Calculated properties

r2SCAN meta-GGA gives Y2MgPd3Al4 in P-4m2, tetragonal a unscreened plasma energy of free electrons of 5.04 eV, a least unscreened plasma energy over polarisations of 2.95 eV, a lowest plasmon of 14.22 eV, a plasmonic quality −ε1/ε2 at 633 nm of 1.1, a sunlight absorbed by an opaque piece of 32 % and a daylight through a 10 nm film of 48 %.

r2SCAN meta-GGA gives Zr4SnC2Te in P-6m2, hexagonal a unscreened plasma energy of free electrons of 4.02 eV, a least unscreened plasma energy over polarisations of 2.07 eV, a lowest plasmon of 18.24 eV, a sunlight absorbed by an opaque piece of 47 %, a daylight through a 10 nm film of 31 % and a width of hyperbolic range of 0.00 eV.